DFT results

one Ar atom on free-standing graphene with a six-atom hole (one ring)
functional: RPBE-D3(0) on r²SCAN+rVV10 geometries
remark: r2SCAN+rVV10 missed its lab check on the few such cases measured
energy of the physisorbed state relative to the separated adsorbate and surface: -0.085 eV

AlCl3 adsorbed on bare WC(0001), ending in W, coverage 1.14 per nm², intact
functional: r²SCAN+rVV10
remark: this method missed its lab check; at best metastable, as a reacted form is lower in r2SCAN+rVV10
ΔE_ads relative to ½ Al2Cl6(g): -1.91 eV

AlCl3 adsorbed on bare α-quartz SiO2(0001), closed by siloxane bridges, coverage 0.70 per nm², intact
functional: r²SCAN+rVV10
remark: not checked against measurements
ΔE_ads relative to ½ Al2Cl6(g): -0.03 eV

AlMe2Cl adsorbed on bare monoclinic ZrO2(-111), not dissociated, surface concentration 0.75E14 cm-2
functional: ωB97M-V//r²SCAN+rVV10
remark: not checked against measurements
E_ads (vs. ½ [AlMe2Cl]2): -2.23 eV

AlMe2Cl adsorbed on bare β-Si3N4(0001), coverage 0.67 per nm², intact
functional: HSE06-D3//r²SCAN+rVV10
remark: not checked against measurements; the surface is metastable, as it has a lower form; at best metastable, as a reacted form is lower in r2SCAN+rVV10
E_ads (vs. ½ [AlMe2Cl]2): -3.72 eV

AlMe3 adsorbed on Ru(0001), with a full layer of H in fcc hollows, not dissociated, surface concentration 0.99E14 cm-2
functional: vdW-DF2
remark: not checked against measurements
adsorption energy with respect to half a free trimethylaluminium dimer: -0.25 eV

AlMe3 adsorbed on bare θ-TaN(0001), ending in Ta, not dissociated, surface concentration 1.12E14 cm-2
functional: rev-vdW-DF2
remark: the same calculation in r2SCAN+rVV10 missed its lab check; the surface is metastable, as it has a lower form; at best metastable, as a reacted form is lower in r2SCAN+rVV10
adsorption energy with respect to half a free trimethylaluminium dimer: -1.74 eV

adsorbed O atom on CoAl(110) with mixed Al–Co termination, most favorable site, 1.5 O atoms nm⁻²
functional: r²SCAN+rVV10 on rescaled rev-vdW-DF2 geometries
remark: the same calculation in rev-vdW-DF2 missed its lab check on pure metals; the slab may have a lower magnetic state
reaction energy for H2O(g) → O(ads) + H2(g) (negative if exothermic): -0.90 eV

O_ad on the (110) face of Ta, most favorable site, 1.6 O atoms nm⁻²
functional: r²SCAN+rVV10 on rescaled rev-vdW-DF2 geometries
remark: the same calculation in rev-vdW-DF2 missed its lab check on pure metals
reaction energy for H2O(g) → O(ads) + H2(g) (negative if exothermic): -2.98 eV

AlMe3 adsorbed on GaN(10-10), with one NH2 on each top Ga and one H on each top N, coverage 1.01 per nm², intact
functional: RPBE-D3//r²SCAN+rVV10
remark: not checked against measurements
adsorption energy with respect to half a free trimethylaluminium dimer: -0.98 eV

clean GaAs(001)-β2(2×4), reaction P2(g) → P2* (adsorption of a growth species), 2.55 nm² cell
functional: r²SCAN+rVV10
remark: not checked against measurements
Ead (< 0 for a bound adsorbate): -1.23 eV

adsorbed C atom on Al3Sc(111) with mixed Al–Sc termination, most favorable site, 1.1 C atoms nm⁻²
functional: BEEF-vdW on rescaled rev-vdW-DF2 geometries
remark: the same calculation in rev-vdW-DF2 missed its lab check on pure metals
reaction energy ΔE for CH4(g) + * → C* + 2 H2(g) (negative if exothermic): 1.95 eV

AlMe2Cl adsorbed on AlN(0001), with NH2 on three in four of the top Al atoms and NH3 on the rest, not dissociated, surface concentration 1.00E14 cm-2
functional: r²SCAN+rVV10
remark: not checked against measurements; the slab has an unscreened polarization field
E_ads (vs. ½ [AlMe2Cl]2): -0.69 eV

atomic O on the ferromagnetic Co(0001) surface, most favorable site, 2.1 O atoms nm⁻²
functional: r²SCAN+rVV10 on rescaled rev-vdW-DF2 geometries
remark: the same calculation in rev-vdW-DF2 missed its lab check on pure metals
reaction energy for H2O(g) → O(ads) + H2(g) (negative if exothermic): -0.38 eV

AlCl3 on fluorinated bixbyite Y2O3(111) (3.1 bridging F/nm²), not dissociated, surface concentration 0.52E14 cm-2
functional: r²SCAN+rVV10
remark: not checked against measurements
ΔE_ads relative to ½ Al2Cl6(g): -2.89 eV

AlMe3 adsorbed on hydroxylated anatase TiO2(001), with 4.7 terminal OH per nm², coverage 0.78 per nm², intact
functional: ωB97M-V//r²SCAN+rVV10
remark: not checked against measurements; the real surface's reconstruction is left out; at best metastable, as a reacted form is lower in r2SCAN+rVV10
adsorption energy with respect to half a free trimethylaluminium dimer: -0.85 eV

adsorbed S atom on NiAl(110) with mixed Al–Ni termination, most favorable site, 1.4 S atoms nm⁻²
functional: r²SCAN+rVV10 on rescaled rev-vdW-DF2 geometries
remark: the same calculation in rev-vdW-DF2 missed its lab check on pure metals
reaction energy for H2S(g) → S(ads) + H2(g) (negative if exothermic): -1.77 eV

single He atom on a pristine freestanding h-BN monolayer
functional: HSE06-D3(BJ) on r²SCAN+rVV10 geometries
remark: r2SCAN+rVV10 missed its lab check on the few such cases measured
energy of the physisorbed state relative to the separated adsorbate and surface: -0.020 eV

AlMe2Cl adsorbed on bare β-Ga2O3(010), not dissociated, surface concentration 0.73E14 cm-2
functional: r²SCAN+rVV10
remark: not checked against measurements; the surface is metastable, as it has a lower form; at best metastable, as a reacted form is lower in r2SCAN+rVV10
E_ads (vs. ½ [AlMe2Cl]2): -2.43 eV

H_ad on the (100) face of Ir, most favorable site, 1.7 H atoms nm⁻²
functional: r²SCAN+rVV10 on rescaled rev-vdW-DF2 geometries
remark: the same calculation in rev-vdW-DF2 missed its lab check on pure metals; the real surface reconstructs, unlike this one; not fully relaxed
chemisorption energy of hydrogen (reference: 0.5 H2 gas, exothermic negative): -0.78 eV

AlMe2Cl adsorbed on Si(100)-(2×1), with one NH2 and one H on each dimer, and every NH2 on the same side of the row, not dissociated, surface concentration 0.85E14 cm-2
functional: r²SCAN+rVV10
remark: not checked against measurements
E_ads (vs. ½ [AlMe2Cl]2): -0.91 eV

clean Ge-terminated Si(001)-(2×1), reaction As4(g) → As4* (adsorption of a growth species), 2.36 nm² surface cell
functional: RPBE//r²SCAN+rVV10
remark: not checked against measurements
Ead (< 0 for a bound adsorbate): -0.20 eV

AlMe3 adsorbed on hydroxylated monoclinic HfO2(-111), with 2.3 terminal OH and 2.3 bridging OH per nm², coverage 0.76 per nm², intact
functional: HSE06-D3//r²SCAN+rVV10
remark: not checked against measurements
adsorption energy with respect to half a free trimethylaluminium dimer: -1.70 eV

AlMe3 adsorbed on hydroxylated wurtzite ZnO(0001), with 5.6 bridging OH per nm², not dissociated, surface concentration 0.92E14 cm-2
functional: HSE06-D3//r²SCAN+rVV10
remark: not checked against measurements; partly dissociated, with a bond stretched by over 18%; the slab has an unscreened polarization field; at best metastable, as a reacted form is lower in r2SCAN+rVV10; a bond of the surface opens
adsorption energy with respect to half a free trimethylaluminium dimer: -1.82 eV